{"compound": "amorphous SiO2 with 4.1 OH per nm²", "system": "HfI4 adsorbed on a full inhibitor layer of (dimethylamino)trimethylsilane (bound by SiMe3(NMe2) + H* → SiC3H9* + C2H7N; 2.8 per nm²), less one molecule per cell,, 1.45 nm² cell", "method": "transition-state theory on rev-vdW-DF2//r2SCAN+rVV10", "remark": "not checked against measurements; one patch of a glass that a learned potential made; the slab has a lower form; with estimated vibrations", "base-10 logarithm of the rate constant for desorption of the intact molecule in s⁻¹ at 150 °C": 12.0}
{"compound": "TiN(111) surface with a full O monolayer at bulk-continuation N sites, one in three O present as O-H", "system": "reaction O-H* + Hf(NMe2)4 → O-Hf(NMe2)3* + HNMe2 (Hf(NMe2)4 = tetrakis(dimethylamido)hafnium) at a full inhibitor layer of trimethoxy(propyl)silane (bound by Si(nPr)(OMe)3 + H* → SiC5H13O2* + CH4O; 1.8 per nm²), less one molecule per cell,, 1.62 nm² cell, gas at 10 Pa", "method": "transition-state theory on rev-vdW-DF2//r2SCAN+rVV10", "remark": "not checked against measurements; an upper limit; with estimated vibrations", "log10 of the reaction probability per surface collision at 250 °C": 0.0}